Computed values

Task: estimate the r2SCAN result for sulfur substituted on an Si site at the coincidence interface of tetragonal MoSi₂(110) with N-terminated wurtzite-structure AlN(0001̄) (on the highest-compression Si site, 1 solute per 0.71 nm², 4:9 surface-cell ratio, 0.1° in-plane rotation, AlN under -2.8% and -3.1% strain) (remark: not checked against measurements; an idealized interface, with no sites tried inside the AlN).
Answer: segregation energy from a substitutional site in bulk MoSi2 (negative if bound) -1.03 eV

Task: estimate the HISS result for Fe on Ti's site in rutile TiO2 [P42/mnm] (net spin 3 μB at charge +1 and 4 μB at charge 0) (remark: one charge is never the lowest (negative U); the spin is unsure; depends on the cell's size; the host also self-traps holes; from an extrapolated curve; such barriers missed their lab check, and real ones can be far lower).
Answer: Marcus capture barrier (hole capture at charge 0) 0.12 eV

Q: What does rev-vdW-DF2 give for the inward F diffusion step at the TiSi(210) surface terminated by Si and Ti (axes b < c < a, the most weakly bound atom of an adsorbed layer of 5.1 F atoms/nm² (5 per cell), with the others left on the surface, from its most stable site on the surface to that up to 2.15 Å deep) (remark: not checked against measurements)?
A: The overall barrier (without zero-point energy) is 2.08 eV, the zero-point correction to the barrier is 0 eV and the rate prefactor (300 °C) is 1.8e+12 s⁻¹.

Q: What does PBE0-D3(BJ)//ωB97X-D3(BJ) give for the reactant complex of the gas-phase ligand exchange Rh(EtCp)(cod) + AlCl3 → Rh(cod)Cl + Al(EtCp)Cl2 (singlet; cod: 1,5-cyclooctadiene) (remark: not checked against measurements)?
A: The enthalpy at 298 K relative to the separated reactants is -95.3 kJ/mol.

Task: estimate the r2SCAN on r2SCAN+rVV10 geometries result for adsorbed atomic Cl on clean Pt(111) (surface coverage 0.94 nm⁻²).
Answer: work function with the adsorbate 5.62 eV

Task: estimate the transition-state theory on HSE06-D3(BJ)//r2SCAN+rVV10 result for the etch step CCl4(g) → CCl3 (near the surface, with no covalent bond to it) + Cl (on 1 Ga) (CCl4 breaking its C-Cl bond) on adsorbate-free GaP(110) (surface unit cell of 1.25 nm²) (remark: not checked against measurements).
Answer: log10 of the rate of crossing the barrier in s⁻¹ (from the gas at 1 Torr, per free site, 25 °C) -1.7, log10 of the rate of crossing the barrier in s⁻¹ (from the gas at 1 Torr, per free site, 250 °C) 0.1, log10 of the rate of crossing the barrier in s⁻¹ (from the gas at 1 Torr, per free site, 600 °C) 1.2, log10 of the rate constant of crossing the barrier in s⁻¹ (from the adsorbed state, 25 °C) 0.4, log10 of the rate constant of crossing the barrier in s⁻¹ (from the adsorbed state, 250 °C) 5.8 and log10 of the rate constant of crossing the barrier in s⁻¹ (from the adsorbed state, 600 °C) 8.6

Q: What does harmonic transition-state theory on RPBE//rev-vdW-DF2 give for the dissociation of adsorbed Si₃H₈ into adsorbed SiH₃SiH₂ and SiH₃ on Si-terminated NbSi₂(101̄2) with 6.5 preadsorbed Br atoms per nm² (1.53 nm² surface supercell) (remark: the surface itself rearranges; an adsorbed state may be short-lived; the layer rearranges into a higher form than its reference, and a lower one may exist; only an estimate, as no saddle converged; the reactant is unbound in this method, so this means little)?
A: The log10 of the forward rate constant in s⁻¹ (200 °C) is -27.4, the log10 of the forward rate constant in s⁻¹ (300 °C) is -21.1 and the log10 of the forward rate constant in s⁻¹ (400 °C) is -16.6.

Task: estimate the r2SCAN+rVV10 result for F/Rh(111) with 8.0 F atoms nm⁻² adsorbed on the originally clean surface (surface unit cell of 0.75 nm²) (remark: from a provisional projection; r2SCAN+rVV10's magnetism here may be an artefact).
Answer: mean F-Rh ICOHP (added F bonded to 3 Rh, in an fcc hollow) -1.37 eV and mean F-Rh bond order ICOBI (added F bonded to 3 Rh, in an fcc hollow) 0.17